DFT-HSE06 predicts that InAl5As4P2 (space group #156) (under 4 GPa) has a change in volume of -4.593 %.